Simulation summary

[RPBE at r²SCAN's lattice] β-Ga₂O₃, Hᵢ–Zr_Ga complex, 0 charge state, 6-fold coordinated Ga site, Cs symmetry: H–Ga separation averaged over 2 neighbours of the defect's hydrogen atom (80-site supercell, single-k-point sampling) = 1.826 Å